Calculated properties

SnTiZrS₆ in R3, 2D sheet, 2L by TASK (remark: doubtful: the cells may differ in a second way, such as a distortion that only some of them made, so their differences needn't come from the stated change) => calculated Eg^dir 1.549 eV